Calculated properties

| Crystal | Method | Remark | Forward barrier from the local minimum just before the transition state [eV] | Reverse barrier from the local minimum just after the transition state [eV] |
|---|---|---|---|---|
| reaction CH₃C(CH₂)N* → CH₂C(CH₂)N* + H* on NiAl(100) | non-spin-polarized r²SCAN+rVV10//rev-vdW-DF2 in VASP | the same calculation in rev-vdW-DF2 missed its lab check; these minima needn't be the lowest | 1.000 | 0.162 |